Calculated properties

orthorhombic CaPtAl4 (space group Cmcm), (110) facet, film 12.1 angstroms in thickness by HSE => theoretical bandgap energy 0.00 eV
tetragonal RhPdGa (space group I4mm), neutral point defect Pd_Ga, 27-atom simulation cell, with respect to the elemental phases by r2SCAN+SOC => defect formation energy 1.80 eV